DFT results

nickel hydride (001) (#225), 7.3 Å film; LDA (remark: doubtful: it includes the strain energy of another functional's geometry); surface energy per unit area 1.74 J m-2
SnGa (100) (#119), 13.9 Å film; LDA (remark: doubtful: it includes the strain energy of another functional's geometry); surface energy per unit area 0.47 J m-2
zinc silicon phosphide (112̄0) (#156), 3.7 Å film; GGA-PBE (remark: doubtful: it includes the strain energy of another functional's geometry); surface energy per unit area 0.39 J m-2
Sc₂SeTe₂ (112̄0) (#187), 4.4 Å film; PET-OMat-S (machine-learned potential); surface energy per unit area 0.46 J m-2
Ru2GeSi (P21), (100) surface, 14.4 Å film; GGA-PBE; surface energy per unit area 1.75 J m-2
wurtzite lithium chloride (101̄0), 3.4 Å film; MACE-MPA-0 (machine-learned potential); surface energy per unit area 0.16 J m-2
ZnMg₄O₅ (010) (#71), 8.4 Å film; r²SCAN; surface energy per unit area 1.04 J m-2
rutile vanadium dioxide (100), 9.2 Å film; SevenNet-0 (machine-learned potential); surface energy per unit area 0.64 J m-2
Ca₄PSbO (100) (#107), 6.8 Å film; LDA; surface energy per unit area 1.11 J m-2
rock-salt HfN (Fm-3m), (001) surface, 9.0 Å film; PET-OMat-S (machine-learned potential); surface energy per unit area 1.10 J m-2
HgCdMgTe₃ (010) (#44), 4.6 Å film; r²SCAN; surface energy per unit area 0.23 J m-2
PbF2 (P41212), (001) surface, 10.0 Å film; r²SCAN; surface energy per unit area 0.37 J m-2